1. ScTh3P2O3N (#156): AFQMC on the volume (with the RPA's size correction) AFQMC atomic volume 17.96 Å³/atom, relative AFQMC correction to the equilibrium volume -0.1 %, AFQMC bulk modulus 142 GPa